Computed values

r2SCAN+rVV10 predicts that hexagonal Tl3CO3F (P63/m) has a density of 8.17 g/cm³, an energy above competing phases of 3 meV/atom and a cohesive energy of 4.43 eV/atom.
r2SCAN gives beta-ZnNi (Pm-3m) a density of 8.90 g/cm³, an energy above competing phases of 11 meV/atom, a cohesive energy of 3.30 eV/atom and a states at Fermi level of 0.39 per eV per atom.
r2SCAN gives orthorhombic Cd3LaCa2 (Cmmm) a density of 5.35 g/cm³, an energy above competing phases of 27 meV/atom, a cohesive energy of 2.27 eV/atom and a states at Fermi level of 0.68 per eV per atom.
r2SCAN gives monoclinic Pt2GeBi3 (Pm) a density of 12.26 g/cm³, an energy above competing phases of 45 meV/atom, a cohesive energy of 3.94 eV/atom and a states at Fermi level of 0.29 per eV per atom.